CaGaCl3 [R-3]; the Bethe-Salpeter equation (on r2SCAN's bands); BSE-calculated electron–hole binding energy of the lowest-lying spin-singlet exciton 0.822 eV; energy of the first non-dark singlet exciton relative to the lowest singlet 122 meV; E(S_1) − E(T_1) 1023.8 meV
MgZn(OH)4 [P-3m1]; the Bethe-Salpeter equation (on r2SCAN's bands); BSE-calculated electron–hole binding energy of the lowest-lying spin-singlet exciton 0.756 eV; energy of the first bright exciton relative to the lowest singlet exciton 560 meV; E(S_1) − E(T_1) 104.3 meV
AlO(OH) [P63mc], gap: G0W0; the Bethe-Salpeter equation (on r2SCAN's bands); BSE-calculated electron–hole binding energy of the lowest-lying spin-singlet exciton 0.696 eV; energy of the first bright exciton relative to the lowest singlet exciton 0.000 meV; total oscillator strength f_tot of the first bright exciton 2.86 per nm³; E(S_1) − E(T_1) 131.2 meV
PdZrCl₆ [C2/m, #12]; the Bethe-Salpeter equation (on r2SCAN's bands); BSE-calculated electron–hole binding energy of the lowest-lying spin-singlet exciton 1.549 eV; E(S_1) − E(T_1) 734.2 meV
calcium hydroxide-II; the Bethe-Salpeter equation (on r2SCAN's bands); BSE-calculated electron–hole binding energy of the lowest-lying spin-singlet exciton 0.732 eV; energy of the first bright exciton relative to the lowest singlet exciton 0.000 meV; energy of the first non-dark singlet exciton relative to the lowest singlet 0.000 meV; total oscillator strength f_tot of the first bright exciton 1.24 per nm³; polarization-maximized oscillator strength of the lowest bright excitonic transition 3.7 per nm³; E(S_1) − E(T_1) 145.1 meV
RbSnF₃ [Pnma, #62]; the Bethe-Salpeter equation (on r2SCAN's bands); BSE-calculated electron–hole binding energy of the lowest-lying spin-singlet exciton 1.181 eV; energy of the first bright exciton relative to the lowest singlet exciton 102 meV; energy of the first non-dark singlet exciton relative to the lowest singlet 102 meV; total oscillator strength f_tot of the first bright exciton 3.67 per nm³; polarization-maximized oscillator strength of the lowest bright excitonic transition 11.0 per nm³; E(S_1) − E(T_1) 1055.1 meV
lithium aluminum hydride (LiAlH₄) [I4₁/a, #88], gap: HSE06; the Bethe-Salpeter equation (on r2SCAN's bands); BSE-calculated electron–hole binding energy of the lowest-lying spin-singlet exciton 0.567 eV; energy of the first bright exciton relative to the lowest singlet exciton 293 meV; total oscillator strength f_tot of the first bright exciton 0.66 per nm³; polarization-maximized oscillator strength of the lowest bright excitonic transition 2.0 per nm³; E(S_1) − E(T_1) 173.3 meV
antimony trifluoride (SbF₃) [C2, #5]; the Bethe-Salpeter equation (on r2SCAN's bands); BSE-calculated electron–hole binding energy of the lowest-lying spin-singlet exciton 1.481 eV; energy of the first bright exciton relative to the lowest singlet exciton 0.000 meV; total oscillator strength f_tot of the first bright exciton 7.80 per nm³; polarization-maximized oscillator strength of the lowest bright excitonic transition 23.4 per nm³; E(S_1) − E(T_1) 1115.0 meV
ordered Rb₀.₅Na₀.₅Br [R3̄m, #166]; the Bethe-Salpeter equation (on r2SCAN's bands); BSE-calculated electron–hole binding energy of the lowest-lying spin-singlet exciton 0.795 eV; energy of the first bright exciton relative to the lowest singlet exciton 0.000 meV; total oscillator strength f_tot of the first bright exciton 2.49 per nm³; polarization-maximized oscillator strength of the lowest bright excitonic transition 7.5 per nm³; E(S_1) − E(T_1) 116.5 meV
Tl₃BiF₆ [R3, #146]; the Bethe-Salpeter equation (on r2SCAN's bands); BSE-calculated electron–hole binding energy of the lowest-lying spin-singlet exciton 0.698 eV; energy of the first bright exciton relative to the lowest singlet exciton 0.000 meV; total oscillator strength f_tot of the first bright exciton 5.78 per nm³; polarization-maximized oscillator strength of the lowest bright excitonic transition 17.3 per nm³; E(S_1) − E(T_1) 484.7 meV
MgWO4 [P2/c], gap: G0W0; the Bethe-Salpeter equation (on r2SCAN's bands); BSE-calculated electron–hole binding energy of the lowest-lying spin-singlet exciton 1.374 eV; energy of the first bright exciton relative to the lowest singlet exciton 0.000 meV; energy of the first non-dark singlet exciton relative to the lowest singlet 0.000 meV; total oscillator strength f_tot of the first bright exciton 0.84 per nm³; polarization-maximized oscillator strength of the lowest bright excitonic transition 2.5 per nm³; E(S_1) − E(T_1) 354.6 meV
hexagonal yttrium oxysulfide; the Bethe-Salpeter equation (on r2SCAN's bands); BSE-calculated electron–hole binding energy of the lowest-lying spin-singlet exciton 0.333 eV; energy of the first bright exciton relative to the lowest singlet exciton 0.000 meV; total oscillator strength f_tot of the first bright exciton 0.17 per nm³
Rb2CeBr6 [Fm-3m]; the Bethe-Salpeter equation (on r2SCAN's bands); BSE-calculated electron–hole binding energy of the lowest-lying spin-singlet exciton 1.367 eV; energy of the first bright exciton relative to the lowest singlet exciton 274 meV; total oscillator strength f_tot of the first bright exciton 0.23 per nm³; E(S_1) − E(T_1) 1.7 meV
LiBa(CO₃)F [P6̄c2, #188]; the Bethe-Salpeter equation (on r2SCAN's bands); BSE-calculated electron–hole binding energy of the lowest-lying spin-singlet exciton 2.286 eV; E(first bright exciton) − E(S_1) 2124 meV; total oscillator strength f_tot of the first bright exciton 0.49 per nm³; polarization-maximized oscillator strength of the lowest bright excitonic transition 0.7 per nm³; E(S_1) − E(T_1) 292.3 meV
strontium hydride fluoride (SrHF) [Pnma, #62]; the Bethe-Salpeter equation (on r2SCAN's bands); BSE-calculated electron–hole binding energy of the lowest-lying spin-singlet exciton 1.226 eV; energy of the first bright exciton relative to the lowest singlet exciton 63 meV; energy of the first non-dark singlet exciton relative to the lowest singlet 63 meV; total oscillator strength f_tot of the first bright exciton 6.49 per nm³; polarization-maximized oscillator strength of the lowest bright excitonic transition 19.5 per nm³; E(S_1) − E(T_1) 552.1 meV
SiBrCl [P2₁/m, #11]; the Bethe-Salpeter equation (on r2SCAN's bands); BSE-calculated electron–hole binding energy of the lowest-lying spin-singlet exciton 1.009 eV; energy of the first bright exciton relative to the lowest singlet exciton 0.000 meV; total oscillator strength f_tot of the first bright exciton 1.21 per nm³; polarization-maximized oscillator strength of the lowest bright excitonic transition 3.6 per nm³; E(S_1) − E(T_1) 191.5 meV